DFT results

[PET-OMat-S (machine-learned potential)] tetragonal Sr4PbTe5 (strontium lead telluride) (I4/mmm, no. 139): formation energy per atom = -1.48 eV per atom
[HSE06] tetragonal KLiO (potassium lithium oxide) (P4/nmm, no. 129): formation energy per atom = -1.40 eV per atom